Calculated properties

| Crystal | Space group | Case | Theory | Near-Fermi-level density of states (DOS, window half-width ≈ 0.4 eV) [states/eV per atom] |
|---|---|---|---|---|
| Mg2CoZn3 | R-3m | - | SCAN | 0.445 |
| Ba2Pd4ZnAs3 | P-4m2 | neutral Zn-on-As antisite (4-fold site), 30-atom cell | HSE06 | 0.416 |